Relaxed structures from a DFT study of the reaction H2(g) + Cl* → H* + HCl(g) (exchange with a surface group; the molecule's H atom bonds to the surface group's Cl atom, and the rest of the molecule stays on the surface) at a surface In atom at the trench's edge on otherwise clean InAs(001)-β2(2×4)

They can include metastable forms and reference structures, such as a clean host or a free molecule. Learned potentials proposed many of the starting structures, and made any amorphous part.

A slab (As56ClH25In44), relaxed in r2SCAN+rVV10 with the first 56 atoms held:
126
Lattice="17.2042 0 0 0 17.2042 0 0 0 30" pbc="T T F"
H 0.987 0 6
H 3.314 0 6
H 7.615 0 6
H 9.589 0 6
H 11.916 0 6
H 16.217 0 6
H 3.314 4.301 6
H 5.288 4.301 6
H 7.615 4.301 6
H 11.916 4.301 6
H 13.89 4.301 6
H 16.217 4.301 6
H 0.987 8.602 6
H 3.314 8.602 6
H 7.615 8.602 6
H 9.589 8.602 6
H 11.916 8.602 6
H 16.217 8.602 6
H 3.314 12.903 6
H 5.288 12.903 6
H 7.615 12.903 6
H 11.916 12.903 6
H 13.89 12.903 6
H 16.217 12.903 6
As 2.15 0 6.994
As 6.452 0 6.994
As 10.753 0 6.994
As 15.054 0 6.994
As 2.15 4.301 6.994
As 6.452 4.301 6.994
As 10.753 4.301 6.994
As 15.054 4.301 6.994
As 2.15 8.602 6.994
As 6.452 8.602 6.994
As 10.753 8.602 6.994
As 15.054 8.602 6.994
As 2.15 12.903 6.994
As 6.452 12.903 6.994
As 10.753 12.903 6.994
As 15.054 12.903 6.994
In 2.15 2.15 8.514
In 6.452 2.15 8.514
In 10.753 2.15 8.514
In 15.054 2.15 8.514
In 2.15 6.452 8.514
In 6.452 6.452 8.514
In 10.753 6.452 8.514
In 15.054 6.452 8.514
In 2.15 10.753 8.514
In 6.452 10.753 8.514
In 10.753 10.753 8.514
In 15.054 10.753 8.514
In 2.15 15.054 8.514
In 6.452 15.054 8.514
In 10.753 15.054 8.514
In 15.054 15.054 8.514
As 12.897 2.111 9.969
As 4.324 2.174 10.025
As 0.049 2.255 9.963
As 8.619 2.261 10.025
As 8.618 6.338 10.016
As 4.326 6.422 10.03
As 12.899 10.712 9.965
As 4.324 10.788 10.024
As 8.619 10.839 10.026
As 0.049 10.855 9.963
As 8.621 14.949 10.026
As 4.326 15.027 10.03
As 12.972 6.443 10.146
As 17.192 6.416 10.13
As 12.971 15.048 10.135
As 17.194 15.019 10.127
In 8.702 0.005 11.358
In 8.711 8.576 11.361
In 4.381 0 11.469
In 16.975 0.125 11.47
In 4.371 8.608 11.453
In 16.952 8.728 11.47
In 13.331 0.075 11.555
In 13.148 4.168 11.619
In 4.415 4.294 11.628
In 13.314 8.687 11.572
In 13.175 12.784 11.588
In 4.431 12.906 11.636
In 17.113 4.228 11.697
In 8.695 4.313 11.713
In 17.131 12.834 11.692
In 8.681 12.892 11.699
As 2.092 0.012 12.843
As 6.57 -0.001 12.85
As 2.081 8.624 12.83
As 6.563 8.617 12.837
As 10.939 8.593 12.783
As 10.949 17.19 12.8
As 2.237 4.292 13.203
As 10.879 4.265 13.202
As 15.122 12.024 13.249
As 2.249 12.91 13.204
As 10.892 12.902 13.213
As 15.176 0.908 13.259
As 15.117 3.41 13.263
As 6.53 4.265 13.307
As 15.168 9.522 13.27
As 6.537 12.907 13.324
In 2.895 1.988 14.342
In 10.231 1.968 14.331
In 2.827 6.62 14.312
In 2.88 10.599 14.33
In 10.259 10.587 14.302
In 2.894 15.225 14.321
In 10.193 15.211 14.314
In 10.838 6.595 14.484
In 6.366 6.651 14.554
In 6.532 10.52 14.645
In 6.56 1.886 14.675
In 6.553 15.299 14.658
As 8.649 7.461 15.785
Cl 12.782 6.688 15.85
As 4.404 7.361 16.24
As 4.451 9.844 16.244
As 8.66 9.894 16.228
As 4.458 15.956 16.246
As 4.461 1.235 16.258
As 8.663 1.231 16.257
As 8.65 15.952 16.254
H 8.713 7.001 17.222

A slab (As56ClH27In44), relaxed in r2SCAN+rVV10 with the first 56 atoms held:
128
Lattice="17.2042 0 0 0 17.2042 0 0 0 30" pbc="T T F"
H 0.987 0 6
H 3.314 0 6
H 7.615 0 6
H 9.589 0 6
H 11.916 0 6
H 16.217 0 6
H 3.314 4.301 6
H 5.288 4.301 6
H 7.615 4.301 6
H 11.916 4.301 6
H 13.89 4.301 6
H 16.217 4.301 6
H 0.987 8.602 6
H 3.314 8.602 6
H 7.615 8.602 6
H 9.589 8.602 6
H 11.916 8.602 6
H 16.217 8.602 6
H 3.314 12.903 6
H 5.288 12.903 6
H 7.615 12.903 6
H 11.916 12.903 6
H 13.89 12.903 6
H 16.217 12.903 6
As 2.15 0 6.994
As 6.452 0 6.994
As 10.753 0 6.994
As 15.054 0 6.994
As 2.15 4.301 6.994
As 6.452 4.301 6.994
As 10.753 4.301 6.994
As 15.054 4.301 6.994
As 2.15 8.602 6.994
As 6.452 8.602 6.994
As 10.753 8.602 6.994
As 15.054 8.602 6.994
As 2.15 12.903 6.994
As 6.452 12.903 6.994
As 10.753 12.903 6.994
As 15.054 12.903 6.994
In 2.15 2.15 8.514
In 6.452 2.15 8.514
In 10.753 2.15 8.514
In 15.054 2.15 8.514
In 2.15 6.452 8.514
In 6.452 6.452 8.514
In 10.753 6.452 8.514
In 15.054 6.452 8.514
In 2.15 10.753 8.514
In 6.452 10.753 8.514
In 10.753 10.753 8.514
In 15.054 10.753 8.514
In 2.15 15.054 8.514
In 6.452 15.054 8.514
In 10.753 15.054 8.514
In 15.054 15.054 8.514
As 12.897 2.11 9.969
As 4.324 2.174 10.025
As 0.049 2.255 9.963
As 8.619 2.262 10.025
As 8.618 6.338 10.017
As 4.326 6.423 10.03
As 12.899 10.712 9.965
As 4.324 10.788 10.024
As 8.619 10.839 10.027
As 0.049 10.856 9.963
As 8.621 14.948 10.026
As 4.326 15.027 10.03
As 12.972 6.443 10.146
As 17.192 6.416 10.13
As 12.97 15.048 10.135
As 17.194 15.019 10.127
In 8.702 0.005 11.357
In 8.712 8.576 11.362
In 4.381 0 11.469
In 16.975 0.125 11.47
In 4.371 8.609 11.452
In 16.952 8.728 11.47
In 13.33 0.075 11.555
In 13.148 4.168 11.619
In 4.415 4.294 11.627
In 13.314 8.687 11.572
In 13.175 12.784 11.588
In 4.431 12.906 11.635
In 17.113 4.228 11.697
In 8.695 4.313 11.714
In 17.131 12.834 11.692
In 8.681 12.892 11.7
As 2.092 0.012 12.843
As 6.57 -0.001 12.85
As 2.081 8.624 12.829
As 6.563 8.618 12.837
As 10.939 8.592 12.785
As 10.948 17.19 12.8
As 2.237 4.292 13.202
As 10.879 4.265 13.203
As 15.122 12.023 13.249
As 2.249 12.91 13.204
As 10.892 12.902 13.213
As 15.176 0.908 13.259
As 15.116 3.41 13.263
As 6.529 4.265 13.307
As 15.169 9.522 13.27
As 6.537 12.907 13.324
In 2.895 1.988 14.342
In 10.231 1.968 14.331
In 2.826 6.62 14.312
In 2.879 10.599 14.33
In 10.259 10.587 14.303
In 2.894 15.225 14.322
In 10.193 15.211 14.315
In 10.836 6.595 14.487
In 6.364 6.651 14.553
In 6.531 10.52 14.645
In 6.559 1.886 14.675
In 6.553 15.299 14.658
As 8.645 7.461 15.785
Cl 12.77 6.686 15.867
As 4.402 7.361 16.24
As 4.45 9.844 16.244
As 8.659 9.894 16.229
As 4.458 15.956 16.246
As 4.461 1.235 16.258
As 8.663 1.231 16.257
As 8.649 15.952 16.254
H 8.708 7.001 17.221
H 12.159 5.544 21.906
H 11.639 5.97 22.218

A slab (As56ClH27In44), relaxed in r2SCAN+rVV10 with the first 56 atoms held:
128
Lattice="17.2042 0 0 0 17.2042 0 0 0 30" pbc="T T F"
H 0.987 0 6
H 3.314 0 6
H 7.615 0 6
H 9.589 0 6
H 11.916 0 6
H 16.217 0 6
H 3.314 4.301 6
H 5.288 4.301 6
H 7.615 4.301 6
H 11.916 4.301 6
H 13.89 4.301 6
H 16.217 4.301 6
H 0.987 8.602 6
H 3.314 8.602 6
H 7.615 8.602 6
H 9.589 8.602 6
H 11.916 8.602 6
H 16.217 8.602 6
H 3.314 12.903 6
H 5.288 12.903 6
H 7.615 12.903 6
H 11.916 12.903 6
H 13.89 12.903 6
H 16.217 12.903 6
As 2.15 0 6.994
As 6.452 0 6.994
As 10.753 0 6.994
As 15.054 0 6.994
As 2.15 4.301 6.994
As 6.452 4.301 6.994
As 10.753 4.301 6.994
As 15.054 4.301 6.994
As 2.15 8.602 6.994
As 6.452 8.602 6.994
As 10.753 8.602 6.994
As 15.054 8.602 6.994
As 2.15 12.903 6.994
As 6.452 12.903 6.994
As 10.753 12.903 6.994
As 15.054 12.903 6.994
In 2.15 2.15 8.514
In 6.452 2.15 8.514
In 10.753 2.15 8.514
In 15.054 2.15 8.514
In 2.15 6.452 8.514
In 6.452 6.452 8.514
In 10.753 6.452 8.514
In 15.054 6.452 8.514
In 2.15 10.753 8.514
In 6.452 10.753 8.514
In 10.753 10.753 8.514
In 15.054 10.753 8.514
In 2.15 15.054 8.514
In 6.452 15.054 8.514
In 10.753 15.054 8.514
In 15.054 15.054 8.514
As 12.897 2.114 9.97
As 4.324 2.175 10.026
As 0.049 2.254 9.964
As 8.619 2.264 10.025
As 8.618 6.335 10.018
As 4.326 6.421 10.031
As 12.899 10.71 9.964
As 4.324 10.785 10.023
As 8.619 10.838 10.025
As 0.05 10.855 9.963
As 4.326 15.029 10.029
As 8.62 14.951 10.025
As 12.971 6.441 10.148
As 17.193 6.415 10.13
As 17.194 15.019 10.127
As 12.97 15.05 10.133
In 8.701 0.007 11.357
In 8.71 8.575 11.359
In 4.381 0.001 11.47
In 16.976 0.125 11.471
In 4.373 8.606 11.454
In 16.954 8.728 11.471
In 13.331 0.077 11.554
In 13.145 4.169 11.627
In 4.419 4.294 11.63
In 13.315 8.686 11.572
In 13.179 12.784 11.581
In 4.427 12.906 11.629
In 17.114 4.228 11.699
In 8.696 4.311 11.719
In 17.131 12.833 11.692
In 8.68 12.893 11.694
As 2.092 0.011 12.843
As 2.081 8.623 12.83
As 6.565 8.617 12.838
As 10.938 8.593 12.78
As 10.949 17.195 12.798
As 6.57 -0.001 12.851
As 2.239 4.292 13.204
As 10.875 4.264 13.217
As 15.121 12.025 13.248
As 2.249 12.909 13.203
As 10.898 12.904 13.196
As 15.176 0.907 13.261
As 15.118 3.409 13.267
As 6.531 4.265 13.315
As 15.169 9.523 13.271
As 6.534 12.907 13.313
In 2.895 1.987 14.343
In 10.226 1.962 14.342
In 2.827 6.619 14.314
In 2.881 10.599 14.329
In 10.264 10.595 14.289
In 2.895 15.223 14.321
In 10.199 15.206 14.302
In 10.831 6.604 14.49
In 6.37 6.656 14.563
In 6.53 10.527 14.638
In 6.561 1.881 14.681
In 6.551 15.292 14.651
Cl 12.782 6.698 15.847
As 8.65 7.497 15.795
H 8.424 4.427 16.195
As 4.403 7.358 16.245
As 4.453 9.843 16.242
As 8.664 9.927 16.218
As 8.652 15.917 16.245
As 4.459 15.955 16.244
As 4.46 1.235 16.262
As 8.661 1.191 16.262
H 8.387 4.315 16.932
H 8.722 7.052 17.235

A slab (As56ClH27In44), relaxed in r2SCAN+rVV10 with the first 56 atoms held:
128
Lattice="17.2042 0 0 0 17.2042 0 0 0 30" pbc="T T F"
H 0.987 0 6
H 3.314 0 6
H 7.615 0 6
H 9.589 0 6
H 11.916 0 6
H 16.217 0 6
H 3.314 4.301 6
H 5.288 4.301 6
H 7.615 4.301 6
H 11.916 4.301 6
H 13.89 4.301 6
H 16.217 4.301 6
H 0.987 8.602 6
H 3.314 8.602 6
H 7.615 8.602 6
H 9.589 8.602 6
H 11.916 8.602 6
H 16.217 8.602 6
H 3.314 12.903 6
H 5.288 12.903 6
H 7.615 12.903 6
H 11.916 12.903 6
H 13.89 12.903 6
H 16.217 12.903 6
As 2.15 0 6.994
As 6.452 0 6.994
As 10.753 0 6.994
As 15.054 0 6.994
As 2.15 4.301 6.994
As 6.452 4.301 6.994
As 10.753 4.301 6.994
As 15.054 4.301 6.994
As 2.15 8.602 6.994
As 6.452 8.602 6.994
As 10.753 8.602 6.994
As 15.054 8.602 6.994
As 2.15 12.903 6.994
As 6.452 12.903 6.994
As 10.753 12.903 6.994
As 15.054 12.903 6.994
In 2.15 2.15 8.514
In 6.452 2.15 8.514
In 10.753 2.15 8.514
In 15.054 2.15 8.514
In 2.15 6.452 8.514
In 6.452 6.452 8.514
In 10.753 6.452 8.514
In 15.054 6.452 8.514
In 2.15 10.753 8.514
In 6.452 10.753 8.514
In 10.753 10.753 8.514
In 15.054 10.753 8.514
In 2.15 15.054 8.514
In 6.452 15.054 8.514
In 10.753 15.054 8.514
In 15.054 15.054 8.514
As 12.897 2.111 9.969
As 4.324 2.174 10.026
As 0.049 2.255 9.963
As 8.619 2.262 10.024
As 8.618 6.337 10.016
As 4.326 6.423 10.031
As 12.899 10.711 9.965
As 4.324 10.788 10.024
As 8.619 10.843 10.025
As 0.049 10.854 9.963
As 8.621 14.95 10.026
As 4.327 15.027 10.031
As 12.972 6.443 10.146
As 17.192 6.416 10.13
As 12.97 15.05 10.134
As 17.194 15.019 10.127
In 8.702 0.006 11.357
In 8.708 8.578 11.355
In 4.381 0 11.469
In 16.974 0.125 11.47
In 4.369 8.609 11.455
In 16.949 8.727 11.472
In 13.332 0.077 11.555
In 13.151 4.169 11.62
In 4.415 4.294 11.627
In 13.315 8.687 11.574
In 13.179 12.784 11.584
In 4.43 12.905 11.636
In 17.11 4.228 11.698
In 8.697 4.312 11.713
In 17.13 12.833 11.692
In 8.682 12.894 11.699
As 2.092 0.012 12.842
As 2.079 8.624 12.831
As 6.564 8.618 12.836
As 10.935 8.596 12.775
As 6.57 17.202 12.85
As 10.95 17.192 12.799
As 2.237 4.292 13.201
As 10.881 4.262 13.201
As 2.248 12.909 13.204
As 10.895 12.906 13.209
As 15.177 0.907 13.262
As 15.117 3.41 13.268
As 6.532 4.264 13.306
As 15.167 9.523 13.275
As 15.121 12.026 13.251
As 6.539 12.906 13.324
In 2.896 1.988 14.34
In 10.232 1.967 14.332
In 2.83 6.62 14.309
In 2.883 10.599 14.329
In 10.262 10.591 14.294
In 2.895 15.225 14.32
In 10.194 15.213 14.313
In 10.843 6.597 14.473
In 6.376 6.65 14.551
In 6.537 10.519 14.647
In 6.561 1.885 14.674
In 6.553 15.298 14.657
Cl 12.829 6.695 15.787
As 8.659 7.462 15.785
As 4.411 7.357 16.235
As 4.456 9.84 16.242
As 8.671 9.895 16.226
As 4.458 15.957 16.245
As 4.463 1.236 16.257
As 8.663 1.229 16.258
As 8.65 15.951 16.253
H 8.719 7.004 17.221
H 11.329 6.848 18.503
H 10.888 6.871 19.101

A slab (As56H26In44), relaxed in r2SCAN+rVV10 with the first 56 atoms held:
126
Lattice="17.2042 0 0 0 17.2042 0 0 0 30" pbc="T T F"
H 0.987 0 6
H 3.314 0 6
H 7.615 0 6
H 9.589 0 6
H 11.916 0 6
H 16.217 0 6
H 3.314 4.301 6
H 5.288 4.301 6
H 7.615 4.301 6
H 11.916 4.301 6
H 13.89 4.301 6
H 16.217 4.301 6
H 0.987 8.602 6
H 3.314 8.602 6
H 7.615 8.602 6
H 9.589 8.602 6
H 11.916 8.602 6
H 16.217 8.602 6
H 3.314 12.903 6
H 5.288 12.903 6
H 7.615 12.903 6
H 11.916 12.903 6
H 13.89 12.903 6
H 16.217 12.903 6
As 2.15 0 6.994
As 6.452 0 6.994
As 10.753 0 6.994
As 15.054 0 6.994
As 2.15 4.301 6.994
As 6.452 4.301 6.994
As 10.753 4.301 6.994
As 15.054 4.301 6.994
As 2.15 8.602 6.994
As 6.452 8.602 6.994
As 10.753 8.602 6.994
As 15.054 8.602 6.994
As 2.15 12.903 6.994
As 6.452 12.903 6.994
As 10.753 12.903 6.994
As 15.054 12.903 6.994
In 2.15 2.15 8.514
In 6.452 2.15 8.514
In 10.753 2.15 8.514
In 15.054 2.15 8.514
In 2.15 6.452 8.514
In 6.452 6.452 8.514
In 10.753 6.452 8.514
In 15.054 6.452 8.514
In 2.15 10.753 8.514
In 6.452 10.753 8.514
In 10.753 10.753 8.514
In 15.054 10.753 8.514
In 2.15 15.054 8.514
In 6.452 15.054 8.514
In 10.753 15.054 8.514
In 15.054 15.054 8.514
As 12.896 2.115 9.968
As 4.324 2.173 10.024
As 0.049 2.259 9.964
As 8.621 2.272 10.026
As 8.619 6.341 10.016
As 4.325 6.423 10.029
As 12.898 10.714 9.965
As 4.324 10.791 10.022
As 8.623 10.824 10.033
As 0.049 10.858 9.961
As 8.621 14.949 10.026
As 4.325 15.028 10.03
As 12.97 6.444 10.144
As 17.191 6.418 10.129
As 12.972 15.049 10.133
As 17.192 15.021 10.129
In 8.703 0.01 11.351
In 4.376 8.61 11.447
In 8.734 8.563 11.385
In 4.38 0 11.468
In 16.978 0.129 11.468
In 16.955 8.73 11.469
In 13.325 0.077 11.55
In 13.118 4.169 11.626
In 4.417 4.294 11.624
In 13.291 8.69 11.572
In 13.173 12.786 11.584
In 4.431 12.907 11.637
In 17.112 4.231 11.699
In 8.705 4.325 11.722
In 17.131 12.834 11.693
In 8.68 12.888 11.693
As 2.092 0.013 12.843
As 6.571 0.002 12.844
As 10.95 8.546 12.834
As 2.085 8.626 12.825
As 6.563 8.621 12.831
As 10.948 17.196 12.794
As 2.238 4.294 13.201
As 10.871 4.312 13.23
As 15.119 12.03 13.248
As 2.247 12.91 13.203
As 10.892 12.904 13.205
As 15.173 0.904 13.256
As 15.11 3.405 13.253
As 6.53 4.268 13.302
As 15.165 9.528 13.257
As 6.54 12.909 13.321
In 2.899 1.989 14.338
In 10.237 1.989 14.31
In 2.836 6.623 14.306
In 2.882 10.6 14.329
In 10.253 10.587 14.287
In 2.893 15.225 14.321
In 10.192 15.215 14.304
In 6.382 6.655 14.548
In 10.97 6.609 14.633
In 6.53 10.521 14.64
In 6.563 1.891 14.667
In 6.554 15.304 14.653
H 12.295 6.595 15.745
As 8.668 7.453 15.768
As 8.672 1.241 16.24
As 4.412 7.357 16.233
As 4.453 9.842 16.243
As 8.658 9.891 16.213
As 4.46 15.959 16.243
As 8.653 15.962 16.246
As 4.466 1.238 16.252
H 8.661 7.018 17.215
